Computed values

With MACE-MPA-0 (machine-learned potential), we obtain for neutral antisite sulfur on the tellurium sublattice in a sheet of ZrHfS3Te (36 atoms per supercell, pure elements as reference) a defect formation enthalpy ΔH_f of -0.94 eV. With DFT-LDA, we obtain for a neutral silicon vacancy (next to 4 Ni) in Ni3CoSi8 (#47) (24 atoms per supercell, pure elements as reference) (remark: doubtful: it includes the strain energy of another functional's geometry) a defect formation enthalpy ΔH_f of 1.68 eV.